DFT results

r2SCAN meta-GGA gives AgGaAl5 [P4/mmm] (remark: doubtful) a DOS near E_F (about ±0.2 eV) of 0.366 states/eV per atom.
r²SCAN-L gives Ti2CrN [R-3m] (on the lattice of Zr2CrN) a DOS near E_F (about ±0.2 eV) of 1.040 states/eV per atom, a ⟨v_F⟩ of 1.848 10⁵ m/s, a spin polarization ratio near the Fermi energy of -3.59 % and a largest atomic spin magnetic moment of 3.901 μ_B.
HSE06 hybrid DFT gives TaMoRh6 [P-6m2] a DOS near E_F (about ±0.2 eV) of 0.492 states/eV per atom.
r2SCAN meta-GGA predicts that VP2 (vanadium diphosphide) [C2/m] has a DOS near E_F (about ±0.2 eV) of 0.131 states/eV per atom.
r2SCAN meta-GGA predicts that VMo3N4 [P-3m1] has a DOS near E_F (about ±0.2 eV) of 0.405 states/eV per atom.
r²SCAN+D3(BJ) predicts that Zr3S5Te [P3m1] has a DOS near E_F (about ±0.2 eV) of 0.199 states/eV per atom.
r2SCAN meta-GGA predicts that IrPt [P4/nmm] (at the lattice parameters of FePt) (remark: doubtful: it relaxed to a cell whose proportions differ from the given one's by over 8%) has a DOS near E_F (about ±0.2 eV) of 1.216 states/eV per atom and a ⟨v_F⟩ of 3.807 10⁵ m/s.
r²SCAN+rVV10 gives Cu3Ir [I4/mmm] a DOS near E_F (about ±0.2 eV) of 0.725 states/eV per atom and a ⟨v_F⟩ of 2.486 10⁵ m/s.